Computed values

DFT-r2SCAN predicts that Zr3NbTi2Ge4 (Amm2) has a formation energy of -0.8 eV/atom. DFT-r2SCAN predicts that Pd7SnGe2 (I4/mmm) has a formation energy of -0.5 eV/atom. rVV10 predicts that PbMn2I6 (C2/m) has a formation energy of -0.8 eV/atom. LAK predicts that La3YBi4 (Cmmm) (remark: doubtful: it includes the strain energy of another functional's geometry) has a formation energy of -1.1 eV/atom.